Calculated properties

Within GGA-PBEsol, CaSnSe2 [R-3m] is found to have a stiffness matrix element C13 of 41.20 GPa, a stiffness matrix element C33 of 85.25 GPa, a stiffness matrix element C44 of 44.40 GPa, a ν (Hill average) of 0.263, an isotropic aggregate V$_P$ of 4.323 km s⁻¹ and a transverse wave speed c$_T$ in a polycrystalline solid of 2.451 km s⁻¹.

LaAuPd$_2$ [#160] was studied in GGA-PBEsol, where its stiffness matrix element C13 equals 60.28 GPa, its stiffness matrix element C33 equals 119.9 GPa, its stiffness matrix element C44 equals 14.02 GPa, its ν (Hill average) equals 0.391, its isotropic aggregate V$_P$ equals 3.368 km s⁻¹ and its transverse wave speed c$_T$ in a polycrystalline solid equals 1.425 km s⁻¹.

Li$_2$SrTiO$_4$ [#121] was studied in BEEF-vdW, where its stiffness matrix element C13 equals 46.23 GPa, its stiffness matrix element C33 equals 87.39 GPa, its stiffness matrix element C44 equals 32.88 GPa, its ν (Hill average) equals 0.293, its isotropic aggregate V$_P$ equals 5.896 km s⁻¹ and its transverse wave speed c$_T$ in a polycrystalline solid equals 3.189 km s⁻¹.

Pt$_2$AuCu [#99] was studied in GGA-PBEsol, where its stiffness matrix element C13 equals 193.1 GPa, its stiffness matrix element C33 equals 257.4 GPa, its stiffness matrix element C44 equals 79.10 GPa, its ħω_p (directional average) equals 6.058 eV, its free-carrier plasma energy in the ab plane equals 6.535 eV and its intraband plasma frequency ω$_p$ (E ∥ c) equals 4.968 eV.

KGeAs [R3m] was studied in SG4, where its stiffness matrix element C13 equals 15.22 GPa, its stiffness matrix element C33 equals 61.57 GPa, its stiffness matrix element C44 equals 19.93 GPa, its ν (Hill average) equals 0.228, its isotropic aggregate V$_P$ equals 4.123 km s⁻¹ and its transverse wave speed c$_T$ in a polycrystalline solid equals 2.449 km s⁻¹.

Within GGA-PBEsol, MgRuGa [I4mm] is found to have a stiffness matrix element C13 of 61.56 GPa, a stiffness matrix element C33 of 99.26 GPa, a stiffness matrix element C44 of 76.55 GPa, a ν (Hill average) of 0.232, an isotropic aggregate V$_P$ of 4.995 km s⁻¹ and a transverse wave speed c$_T$ in a polycrystalline solid of 2.950 km s⁻¹.

Within GGA-PBEsol, LiCNS [#160] is found to have a stiffness matrix element C13 of 10.64 GPa, a stiffness matrix element C33 of 62.16 GPa, a stiffness matrix element C44 of 3.48 GPa, a ν (Hill average) of 0.357, an isotropic aggregate V$_P$ of 4.114 km s⁻¹ and a transverse wave speed c$_T$ in a polycrystalline solid of 1.937 km s⁻¹.

ZrIn2Al [I4/mmm] was studied in GGA-PBEsol, where its stiffness matrix element C13 equals 48.04 GPa, its stiffness matrix element C33 equals 171.0 GPa, its stiffness matrix element C44 equals 68.24 GPa, its ħω_p (directional average) equals 4.545 eV, its free-carrier plasma energy in the ab plane equals 4.669 eV and its intraband plasma frequency ω$_p$ (E ∥ c) equals 4.287 eV.

Within GGA-PBEsol, Mg$_2$CdZnTe$_4$ [#111] is found to have a stiffness matrix element C13 of 34.45 GPa, a stiffness matrix element C33 of 53.03 GPa, a stiffness matrix element C44 of 19.45 GPa, a ν (Hill average) of 0.341, an isotropic aggregate V$_P$ of 3.553 km s⁻¹ and a transverse wave speed c$_T$ in a polycrystalline solid of 1.747 km s⁻¹.

Mg$_2$Y [#139] was studied in r²SCAN, where its stiffness matrix element C13 equals 38.94 GPa, its stiffness matrix element C33 equals 51.17 GPa, its stiffness matrix element C44 equals 45.28 GPa, its ν (Hill average) equals 0.273, its isotropic aggregate V$_P$ equals 4.926 km s⁻¹ and its transverse wave speed c$_T$ in a polycrystalline solid equals 2.753 km s⁻¹.

PdAuAgIn [#119] was studied in HISS, where its stiffness matrix element C13 equals 123.3 GPa, its stiffness matrix element C33 equals 138.4 GPa, its stiffness matrix element C44 equals 59.32 GPa, its ν (Hill average) equals 0.404, its isotropic aggregate V$_P$ equals 3.557 km s⁻¹ and its transverse wave speed c$_T$ in a polycrystalline solid equals 1.426 km s⁻¹.

YCoH$_6$ [#166] was studied in vdW-DF2, where its stiffness matrix element C13 equals 36.46 GPa, its stiffness matrix element C33 equals 133.1 GPa, its stiffness matrix element C44 equals 32.76 GPa, its ν (Hill average) equals 0.253, its isotropic aggregate V$_P$ equals 5.822 km s⁻¹ and its transverse wave speed c$_T$ in a polycrystalline solid equals 3.347 km s⁻¹.

Mo$_3$Rh$_2$Co [#187] was studied in GGA-PBEsol, where its stiffness matrix element C13 equals 178.5 GPa, its stiffness matrix element C33 equals 498.4 GPa, its stiffness matrix element C44 equals 125.8 GPa, its highest spin moment of any atom equals 0.444 μB, its ν (Hill average) equals 0.336 and its isotropic aggregate V$_P$ equals 6.142 km s⁻¹.

Mg$_3$SeTe$_2$ [#119] was studied in DFT-LDA, where its stiffness matrix element C13 equals 38.11 GPa, its stiffness matrix element C33 equals 51.25 GPa, its stiffness matrix element C44 equals 18.47 GPa, its ν (Hill average) equals 0.360, its isotropic aggregate V$_P$ equals 4.070 km s⁻¹ and its transverse wave speed c$_T$ in a polycrystalline solid equals 1.902 km s⁻¹.

Within HSE, TiSi$_5$C$_6$ [#156] is found to have a stiffness matrix element C13 of 75.26 GPa, a stiffness matrix element C33 of 514.1 GPa, a stiffness matrix element C44 of 40.83 GPa and a ν (Hill average) of 0.296.

Within r²SCAN, MnAg$_3$S$_4$ [#121] is found to have a stiffness matrix element C13 of 57.67 GPa, a stiffness matrix element C33 of 62.53 GPa, a stiffness matrix element C44 of 10.63 GPa, a highest spin moment of any atom of 2.613 μB, a ν (Hill average) of 0.431 and an isotropic aggregate V$_P$ of 3.899 km s⁻¹.

Within GGA-PBEsol, SrCoO$_6$Br [#149] is found to have a stiffness matrix element C13 of 57.25 GPa, a stiffness matrix element C33 of 144.2 GPa, a stiffness matrix element C44 of 45.60 GPa, a ν (Hill average) of 0.287, an isotropic aggregate V$_P$ of 6.213 km s⁻¹ and a transverse wave speed c$_T$ in a polycrystalline solid of 3.396 km s⁻¹.

Within GGA-PBEsol, Ag2Co5 [I4/mmm] is found to have a stiffness matrix element C13 of 164.6 GPa, a stiffness matrix element C33 of 212.1 GPa, a stiffness matrix element C44 of 84.62 GPa, a highest spin moment of any atom of 1.731 μB, a ν (Hill average) of 0.345 and an isotropic aggregate V$_P$ of 5.163 km s⁻¹.

Within HSE, MgY2ZrN4 [I-42m] is found to have a stiffness matrix element C13 of 108.5 GPa, a stiffness matrix element C33 of 147.3 GPa, a stiffness matrix element C44 of 61.70 GPa, a ν (Hill average) of 0.349, an isotropic aggregate V$_P$ of 6.255 km s⁻¹ and a transverse wave speed c$_T$ in a polycrystalline solid of 3.008 km s⁻¹.

MgCdSi$_2$P$_4$ [#82] was studied in GGA-PBEsol, where its stiffness matrix element C13 equals 65.79 GPa, its stiffness matrix element C33 equals 95.70 GPa, its stiffness matrix element C44 equals 50.74 GPa, its ν (Hill average) equals 0.302, its isotropic aggregate V$_P$ equals 6.359 km s⁻¹ and its transverse wave speed c$_T$ in a polycrystalline solid equals 3.386 km s⁻¹.

MgCdZnSe3 [P63mc] was studied in GGA-PBEsol, where its stiffness matrix element C13 equals 36.64 GPa, its stiffness matrix element C33 equals 92.39 GPa, its stiffness matrix element C44 equals 14.47 GPa, its ν (Hill average) equals 0.353, its isotropic aggregate V$_P$ equals 4.002 km s⁻¹ and its transverse wave speed c$_T$ in a polycrystalline solid equals 1.910 km s⁻¹.

Al$_4$SnSiS$_2$ [#82] was studied in GGA-PBEsol, where its stiffness matrix element C13 equals 47.43 GPa, its stiffness matrix element C33 equals 90.07 GPa, its stiffness matrix element C44 equals 37.44 GPa, its ν (Hill average) equals 0.298, its isotropic aggregate V$_P$ equals 5.887 km s⁻¹ and its transverse wave speed c$_T$ in a polycrystalline solid equals 3.155 km s⁻¹.

Within GGA-PBEsol, YAgSe$_2$ [#156] is found to have a stiffness matrix element C13 of 47.08 GPa, a stiffness matrix element C33 of 88.06 GPa, a stiffness matrix element C44 of 8.45 GPa, a ν (Hill average) of 0.386, an isotropic aggregate V$_P$ of 3.785 km s⁻¹ and a transverse wave speed c$_T$ in a polycrystalline solid of 1.632 km s⁻¹.

NiCu$_2$Sn [#123] was studied in r²SCAN, where its stiffness matrix element C13 equals 113.7 GPa, its stiffness matrix element C33 equals 201.5 GPa, its stiffness matrix element C44 equals 65.35 GPa, its ν (Hill average) equals 0.337, its isotropic aggregate V$_P$ equals 4.829 km s⁻¹ and its transverse wave speed c$_T$ in a polycrystalline solid equals 2.393 km s⁻¹.